DFT results

[r2SCAN] amorphous 1:3:6 indium-gallium-zinc oxide, O atom (bonded to 2 In and 2 Zn; 3.85 Å from the defect) at interstitial H (charge -1; as H on metal; nearest metals Zn at 1.6 Å, Zn at 1.9 Å, Zn at 2.7 Å, Ga at 2.9 Å and Zn at 3.3 Å) (remark: not checked against measurements; a learned potential made the glass; usually not the lowest form at this charge; includes a lasting rearrangement of the glass; without the cell's charged background, about 0.2 eV higher per unit of positive charge; with the core hole its sign may differ): initial-state oxygen 1s core-electron binding energy minus its mean value in the film without defects = 0.03 eV, initial-state ΔBE(O 1s) vs. the same atom without the defect = -0.18 eV
[r2SCAN] amorphous 2:1:3 indium-gallium-zinc oxide, O vacancy (charge 0) (remark: not checked against measurements; a learned potential made the glass; with the core hole its sign may differ; some sites may ionize in a larger cell; some sites include a lasting rearrangement of the glass): initial-state O 1s ⟨EB(with defect) − EB(without defect)⟩ over the same O atoms within 4 Å of the defect (average of 27 sites) = 0.04 eV, O 1s core-level shift ΔEB in the initial-state approximation, averaged over all O within 4 Å of the defect and referenced to those atoms without the defect (lowest value among 27 sites) = -0.13 eV, O 1s core-level shift ΔEB in the initial-state approximation, averaged over all O within 4 Å of the defect and referenced to those atoms without the defect (highest value among 27 sites) = 0.19 eV, 1σ spread over 27 sites of the initial-state O 1s core-level shift, site-averaged over O atoms within 4 Å of the defect, relative to those atoms without the defect = 0.08 eV
[r2SCAN] a-In-Zn-O (cation ratio In:Zn = 5:1), O atom (bonded to 3 In and 1 Zn; 3.12 Å from the defect) at interstitial H (charge -1; as a hydroxyl; nearest metals Zn at 2.5 Å, Zn at 2.6 Å, In at 2.7 Å, In at 2.7 Å and In at 2.8 Å) (remark: not checked against measurements; a learned potential made the glass; it may ionize in a larger cell; metals trap two of the electrons, and in HSE06 such forms are almost never as stable as charge +1; without the cell's charged background, about 0.2 eV higher per unit of positive charge; with the core hole its sign may differ): initial-state oxygen 1s core-electron binding energy minus its mean value in the film without defects = 0.00 eV, initial-state ΔBE(O 1s) vs. the same atom without the defect = -0.03 eV
[r2SCAN] a-In-Ga-O (cation ratio In:Ga = 1:2), O atom (bonded to 4 Ga; 3.39 Å from the defect) at an O vacancy (charge 0; the missing O was bonded to 2 In and 1 Ga; nearest metals Ga at 1.6 Å, In at 1.7 Å, In at 2.7 Å, In at 2.9 Å and Ga at 3.4 Å) (remark: not checked against measurements; a learned potential made the glass; with the core hole its sign may differ): initial-state oxygen 1s core-electron binding energy minus its mean value in the film without defects = 0.41 eV, initial-state ΔBE(O 1s) vs. the same atom without the defect = -0.34 eV